formula  symmetry  case  method  result  experiment
orthorhombic Ag2O3  Fdd2  -  SevenNet-l3i5 (machine-learned potential)  formation enthalpy 0.07 eV per atom  formation enthalpy 33.9 kJ/mol (298 K)
(010)-oriented orthorhombic HfSiO4 surface  Cmmm  13.1 Å film  r²SCAN  calculated energy band gap 2.20 eV  bulk HfSiO4 (amorphous): band gap 6.0 eV
orthorhombic PtPdZn2  Cmcm  -  GGA-PBE  DOS within ~0.2 eV of EF 0.191 states/eV per atom  -
monoclinic Ta2NbAl9  C2/m  -  SevenNet-0 (machine-learned potential)  incompressibility 128 GPa  -
monoclinic MnPS3  C2/m  substitutional zinc on the manganese site (Zn(Mn)), 1 in 6  rev-vdW-DF2  net magnetic moment of the simulation cell (spin only) 5 μ_B; largest local magnetic moment (spin contribution) 4.177 μ_B  -
trigonal CSi3  P3m1  neutral silicon vacancy (V(Si)) (next to 1 C), 36-atom cell  GFN1-xTB (tight binding)  DOS within ~0.4 eV of EF 0.144 states/eV per atom  -
Sb2Se3  -  two-dimensional crystal  GGA-PBEsol  ionization potential (IP) 5.16 eV  -
cubic Ga3BP4  P-43m  -  GGA-PBE  effective mass of electrons 0.28 m_0  -
GaAl2SbAs2  I-4m2  (100) surface, 6.3 Å film  GGA-PBE  electron affinity χ 4.85 eV  -
Cd3SSeTe  Imm2  (010) surface, 4.4 Å film  GGA-PBE  average nearest-neighbor distance 2.577 angstrom; distance between the top and bottom atomic planes of the slab 4.262 angstrom; separation of the closest pair of atoms 2.465 angstrom  -
Al4PAs2Sb  R3m  -  GGA-PBE  lowest zone-centre optic mode frequency (negative when imaginary) 48.90 1/cm  -
HfZrO3Te  Pmm2  -  HSE06@PBE  calculated direct gap Eg,dir 1.635 eV  -